Computed values

RPBE at r²SCAN's lattice run on Si, Ge-N pair (GeSi–NSi), charge +1, C3v symmetry, local vibrational mode: the only one, 2-fold degenerate (remark: may depend on the cell's size and k-points) finished: ω_harm = 520 cm-1
DFT (PBEsol) run on a-SiO₂ with 4.1 surface OH sites per nm², band of the umbrella of SiH3 bonded to O (one mode per cell) at the reacting site after the step O-H* + SiH3(NiPr2) → O-SiH3* + HNiPr2, 1.5 nm² supercell (remark: such values missed their lab check in r2SCAN+rVV10; one small patch, and a learned potential made the glass; the product may have lower forms) finished: harmonic vibrational wavenumber ν̃ = 930 cm-1
rev-vdW-DF2 run on β-Si₃N₄(0001) with 6.0 NH₂/nm² and 6.0 NH/nm², band of the N-H stretch of hydrogen-bonded NH bonded to Hf and Si (one mode per cell) at the reacting site after the step N-H* + Hf(MeCp)2Me(OMe) → N-Hf(MeCp)2(OMe)* + CH4, 1.5 nm² supercell (remark: such values missed their lab check in r2SCAN+rVV10; the product may have lower forms) finished: harmonic vibrational wavenumber ν̃ = 3200 cm-1
DFT (r2SCAN) run on HfO₂ (space group Pca2₁, #29), interstitial H atom (Hᵢ), charge -1, C1 symmetry, local vibrational mode: the 3rd highest of 3 finished: ω_harm = 1122 cm-1, vibrational wavenumber in the harmonic approximation using a cell with 96 sites and a single k point = 1126 cm-1, harmonic frequency with the defect's H replaced by D = 849 cm-1